First-principles data

GeSb2Te4 (R3m), at 300 K by r2SCAN+rVV10 -> third-order force as a percentage of the second-order force for classical thermal displacements 20, 100 × τ_4ph⁻¹/τ_total⁻¹ for heat-carrying modes 9, percentage contribution of tunneling to thermal conductivity 12
Br8K6Mg (Fm-3m, no. 225) by r2SCAN+rVV10 -> upper limit of the phonon spectrum 232 cm-1, highest Γ-point LO phonon wavenumber 232 cm-1, centroid of the phonon DOS 105 cm-1, Debye characteristic temperature from the first moment of the phonon spectrum 201 K, largest phonon band gap 40 cm-1, zero-point energy (ZPE) 19.5 meV per atom